DFT results

When an intermediate of the gas-phase ligand exchange Ta(CH3)3Cl2 + AlH3 → TaH(CH3)2Cl2 + AlH2(CH3) (singlet, with both the old and the new bonds) is calculated with ωB97X-D3(BJ), the r(Ta–C) of the scissile bond is 2.39 Å, the Mayer bond order of the reaction's scissile Ta–C bond is 0.62, the r(Al–H) of the scissile bond is 1.68 Å, the Mayer bond order of the reaction's scissile Al–H bond is 0.40, the Ta-H bond distance (bond that forms during the reaction) is 1.90 Å and the MBO(Ta–H) for the bond formed during the reaction is 0.50. We ran PBE0-D3(BJ) on gaseous Ta(CF3)Cl4 and found that its Ta-C bond length (central atom to ligand) is 2.257 Å, its smallest Ta-Cl interatomic distance, central atom to ligand is 2.248 Å, its maximum Ta-Cl distance between the central atom and its ligands is 2.284 Å, its q_IAO of the central Ta is 1.27 e and its Bader partial charge on the Ta centre is 2.52 e. When gaseous TaMeCl3 (name: trichloro(methyl)tantalum) is calculated with ωB97X-D3(BJ), the tantalum–carbon distance is 2.124 Å, the Ta–Cl distance (center to ligand) is 2.284 Å, the θ_min(C–Ta–Cl) is 99 °, the largest ∠C–Ta–Cl is 116 °, the smallest Cl–Ta–Cl bond angle is 107 ° and the max. bond angle Cl-Ta-Cl is 128 °. We ran ωB97X-D3(BJ) on gaseous Ta(tBu)F4⁺ (doublet, cation of: (tert-butyl)tetrafluorotantalum) and found that its Ta–C distance (center to ligand) is 2.511 Å, its Ta–F distance (center to ligand) is 1.828 Å, its θ_min(C–Ta–F) is 83 °, its largest ∠C–Ta–F is 180 °, its smallest F–Ta–F bond angle is 96 ° and its max. bond angle F-Ta-F is 119 °. We ran ωB97X-D3(BJ) on gaseous TaMeCl2 (name: dichloro(methyl)tantalum) (remark: a ground state's spin is unsure) and found that its tantalum–carbon distance is 2.141 Å, its Ta–Cl distance (center to ligand) is 2.290 Å, its θ_min(C–Ta–Cl) is 107 °, its largest ∠C–Ta–Cl is 113 ° and its Cl–Ta–Cl angle is 140 °. We ran r²SCAN on the Ta-C pair (Ta on Cu's site and interstitial C) in Cu [Fm-3m] (108-atom host supercell) and found that its Ta–C separation in the most stable configuration found is 1.98 Å. When gaseous TaMe2 is calculated with PBE0-D3(BJ) (remark: a ground state's spin is unsure), the Ta-C bond length (central atom to ligand) is 2.078 Å, the q_IAO of the central Ta is 0.63 e and the Bader partial charge on the Ta centre is 1.01 e. When gaseous TaMeCl4⁺ (doublet, cation of: tetrachloro(methyl)tantalum) is calculated with ωB97X-D3(BJ), the tantalum–carbon distance is 2.762 Å, the Ta–Cl distance (center to ligand) is 2.212 Å, the θ_min(C–Ta–Cl) is 78 °, the largest ∠C–Ta–Cl is 180 °, the smallest Cl–Ta–Cl bond angle is 101 ° and the max. bond angle Cl-Ta-Cl is 116 °. We ran PBE0-D3(BJ) on gaseous TaMeCl4 and found that its Ta-C bond length (central atom to ligand) is 2.130 Å, its smallest Ta-Cl interatomic distance, central atom to ligand is 2.273 Å, its maximum Ta-Cl distance between the central atom and its ligands is 2.310 Å, its q_IAO of the central Ta is 1.36 e and its Bader partial charge on the Ta centre is 2.53 e.